DFT results

Q: What does r²SCAN give for orthorhombic BaTh2NpN5 in Immm, no. 71?
A: The sizes of spin moments (with spin-orbit coupling, Np) is 1.51 μB.

Q: What does r2SCAN+rVV10 give for orthorhombic Ba2ScSnSe5 in Cmc21, no. 36?
A: The plasma frequency is 1.82 eV, the rms Fermi velocity is 3.11 ×10⁵ m/s, the resistivity times mean free path is 51.5 ×10⁻¹⁶ Ω m², the lowest plasma frequency is 0.24 eV, the highest plasma frequency is 2.47 eV and the resistivity times mean free path along best axis is 30.2 ×10⁻¹⁶ Ω m².